Task: estimate the r2SCAN+rVV10 result for Ru5Si3 (010) deposited on Sb (01-15).
Answer: work of separation 1.83 J/m², shortest distance across 2.50 Å and contact potential 0.64 eV

Q: What does r2SCAN+rVV10 with HSE06 band edges give for GeS (100)/CdSnP2 (110)?
A: The valence offset (film less substrate) is 0.23 eV and the conduction offset (film less substrate) is 0.72 eV.

Q: What does r2SCAN+rVV10 give for cubic CdS (100) deposited on CsN3 (112)?
A: The work of separation is 0.49 J/m², the shortest distance across is 2.40 Å and the interface dipole is 1.92 eV.

Task: estimate the r2SCAN+rVV10 result for monolayer BiOI on MoSi2(110).
Answer: unrelaxed work of separation 0.632 J/m², spacing 3.019 Å, work function of the contact 4.191 eV and change of vacuum level on adding the sheet -0.024 eV